rev-vdW-DF2 gives the band of the symmetric N-C stretch of CH3 bonded to N (3 modes per cell) at the reacting site after the step Ge-O-H* + Hf(NMe2)4 → Ge-O-Hf(NMe2)3* + HNMe2 (earlier: GeCl4 binds at O-H and loses Cl as HCl, then H2O replaces the grafted group's Cl with OH, releasing HCl (three times)) on α-cristobalite SiO2(101) slab bearing 4.9 single silanols (≡Si-OH) per square nanometer of surface (1.6 nm² per periodic cell) (remark: the product may have lower forms) an average length of the bonds undergoing the stretching vibration of 1.458 Å. PBEsol predicts that the band of the Si-H stretch of SiH bonded to three Si (4 modes per cell) beside the reacting site before the step SiCl4(g) → SiCl3* + Cl* (at two bonded surface atoms (bare Si and bare Si)) on otherwise hydrogen-terminated Si(110) surface (1.3 nm² per periodic cell) has an average length of the bonds undergoing the stretching vibration of 1.509 Å.